DFT results

YNi2Al3 intermetallic in P6/mmm by MACE-MPA-0 (machine-learned potential) => lowest optical phonon at the zone centre (negative if imaginary) 130.3 cm⁻¹
L21 SnRu2Zr, biaxial ε∥ = -1%, (001) plane by MACE-MPA-0 (machine-learned potential) => lowest optical phonon at the zone centre (negative if imaginary) 194.0 cm⁻¹